Computed values

compound; space group; case; method; electron affinity [eV]
RbMoPO5Cl; P4/nmm; (100) surface, 6.5 Å film; SOGGA; 3.57
Nb2Sn3S10; C2/m, No. 12; ultrathin sheet, 2 layers; DFT (r2SCAN); 5.71